DFT results

FeTi5N6 (C2/m); DFT (r2SCAN); elastic modulus c44: 188 GPa; elastic modulus c55: 190 GPa; elastic modulus c66: 179 GPa; elastic modulus c15: -14.7 GPa; elastic modulus c25: 17.8 GPa; elastic modulus c35: 1.9 GPa
MnAuSn2 (P-3m1); DFT (r2SCAN); Re(ε) at 633 nm: -16; imaginary part of the dielectric constant at a wavelength of 633 nm: 26
Sc3Zr13 (Amm2); DFT (r2SCAN); E_form: 0.00 eV per atom
WFe3 (Immm); DFT (r2SCAN); V/N: 12.5 Å³ per atom
Ti2Ni12P7 (P-6); DFT (r2SCAN); nearest-neighbour bond length d(Ni–P): 2.14 Å; nearest-neighbour bond length d(Ti–P): 2.69 Å
Na4H2O (Pbam); DFT (r2SCAN); me*: 0.53 m_e
Pd3Cu4Au4 (Immm); DFT (r2SCAN); N(EF) including spin-orbit coupling: 0.33 per eV per atom
CsRbMgPb (P21/m); r2SCAN shifted to the HSE06 gap; calculated onset–gap separation (E_onset − E_gap): 0.38 eV; lowest photon energy with direct absorption coefficient α_dir ≥ 10 μm⁻¹: 1.37 eV; optical absorption coefficient for vertical transitions at a wavelength of 589 nm: 69 per μm; η_max of an ideal 0.5 μm thick solar cell (direct transitions only): 4.1 %
Ti3SIBr6 (P3m1); r2SCAN+U+rVV10; E_form: -1.36 eV per atom
SrGdCuSe2S (Cmcm); DFT (r2SCAN); EFG tensor eigenvalue Vzz for Sr: 1.95 ×10²¹ V/m²; Sr quadrupolar asymmetry parameter ηQ: 0.88; unsigned quadrupole coupling constant (QCC) of Sr: 14.4 MHz; highest ν_NQR(Sr): 2.24 MHz; EFG tensor eigenvalue Vzz for Gd: -1.60 ×10²¹ V/m²; Gd quadrupolar asymmetry parameter ηQ: 0.95
DyIr2B2 (Fddd); DFT (r2SCAN); colour parameter L*: 67; a* value: 0.00; CIELAB b*: -6; C* (CIELAB color): 6
BaRh5Sb3 (Cmcm); DFT (r2SCAN); nearest-neighbour bond length d(Rh–Sb): 2.53 Å; nearest-neighbour bond length d(Ba–Sb): 3.53 Å